Computed values

Ba4CaZnSe2O12 (R-3m) / the study of doping limits (r2SCAN, against HSE06's band edges) / p-type pinning level E_pin − E_VBM 1.22 eV / CBM energy minus n-type Fermi-level pinning energy 0.59 eV / lower of the n-type and p-type doping limits 0.59 eV
Cd4Ca7Sb4Te5 (R-3m, rhombohedral) / r2SCAN+rVV10 / computed minimum vertical gap between the valence and conduction bands 1.15 eV
SrB2O4 (Pbcn, orthorhombic) / HSE06 hybrid DFT / computed band gap 6.9 eV
Nb20Co3Pt6Al (Pm) / r2SCAN meta-GGA / bulk modulus B 207 GPa